DFT results

* tetragonal Ti2NbGe (P4/mmm): r2SCAN interband part of Im ε(ω) at a photon energy of 3 eV 16, interband part of Im ε(ω) at a photon energy of 5 eV 11
* tetragonal BaAl4 (I4/mmm): r2SCAN interband part of Im ε(ω) at a photon energy of 3 eV 17, interband part of Im ε(ω) at a photon energy of 5 eV 4.2
* monoclinic Au8ZnAl2 (C2/m): r2SCAN interband part of Im ε(ω) at a photon energy of 0.5 eV 67, interband part of Im ε(ω) at a photon energy of 0.75 eV 48, interband part of Im ε(ω) at a photon energy of 1 eV 49, interband part of Im ε(ω) at a photon energy of 1.25 eV 52, interband part of Im ε(ω) at a photon energy of 1.5 eV 41, interband part of Im ε(ω) at a photon energy of 2 eV 21
* orthorhombic ZrTaAl (Imma): r2SCAN interband part of Im ε(ω) at a photon energy of 0.5 eV 79, interband part of Im ε(ω) at a photon energy of 0.75 eV 50, interband part of Im ε(ω) at a photon energy of 1 eV 37, interband part of Im ε(ω) at a photon energy of 1.25 eV 32, interband part of Im ε(ω) at a photon energy of 1.5 eV 24, interband part of Im ε(ω) at a photon energy of 2 eV 21
* Zr5Sn3C (P63/mcm): r2SCAN interband part of Im ε(ω) at a photon energy of 3 eV 15, interband part of Im ε(ω) at a photon energy of 5 eV 11
* orthorhombic SrIn2Sn6 (Cmmm): r2SCAN interband part of Im ε(ω) at a photon energy of 0.5 eV 178, interband part of Im ε(ω) at a photon energy of 0.75 eV 118, interband part of Im ε(ω) at a photon energy of 1 eV 80, interband part of Im ε(ω) at a photon energy of 1.25 eV 50, interband part of Im ε(ω) at a photon energy of 1.5 eV 37, interband part of Im ε(ω) at a photon energy of 2 eV 23
* cubic BaMnGa3 (Pm-3m): r2SCAN interband part of Im ε(ω) at a photon energy of 0.5 eV 30, interband part of Im ε(ω) at a photon energy of 0.75 eV 29, interband part of Im ε(ω) at a photon energy of 1 eV 21, interband part of Im ε(ω) at a photon energy of 1.25 eV 22, interband part of Im ε(ω) at a photon energy of 1.5 eV 17, interband part of Im ε(ω) at a photon energy of 2 eV 16
* tetragonal BaNdCo2O5 (P4/mmm): r2SCAN+U interband part of Im ε(ω) at a photon energy of 0.5 eV 3.4, interband part of Im ε(ω) at a photon energy of 0.75 eV 2.5, interband part of Im ε(ω) at a photon energy of 1 eV 0.88, interband part of Im ε(ω) at a photon energy of 1.25 eV 0.89, interband part of Im ε(ω) at a photon energy of 1.5 eV 0.76, interband part of Im ε(ω) at a photon energy of 2 eV 0.78
* tetragonal ScCoRuSi2 (I-4m2): r2SCAN interband part of Im ε(ω) at a photon energy of 3 eV 12, interband part of Im ε(ω) at a photon energy of 5 eV 8.1
* hexagonal TiIrAl (P-62m): r2SCAN interband part of Im ε(ω) at a photon energy of 0.5 eV 11, interband part of Im ε(ω) at a photon energy of 0.75 eV 14, interband part of Im ε(ω) at a photon energy of 1 eV 20, interband part of Im ε(ω) at a photon energy of 1.25 eV 31, interband part of Im ε(ω) at a photon energy of 1.5 eV 28, interband part of Im ε(ω) at a photon energy of 2 eV 27
* tetragonal ZrNb2Al (P4/mmm): r2SCAN interband part of Im ε(ω) at a photon energy of 0.5 eV 61, interband part of Im ε(ω) at a photon energy of 0.75 eV 59, interband part of Im ε(ω) at a photon energy of 1 eV 40, interband part of Im ε(ω) at a photon energy of 1.25 eV 31, interband part of Im ε(ω) at a photon energy of 1.5 eV 30, interband part of Im ε(ω) at a photon energy of 2 eV 28
* tetragonal CoGa4Al (I4/mcm): r2SCAN interband part of Im ε(ω) at a photon energy of 0.5 eV 49, interband part of Im ε(ω) at a photon energy of 0.75 eV 25, interband part of Im ε(ω) at a photon energy of 1 eV 29, interband part of Im ε(ω) at a photon energy of 1.25 eV 28, interband part of Im ε(ω) at a photon energy of 1.5 eV 35, interband part of Im ε(ω) at a photon energy of 2 eV 44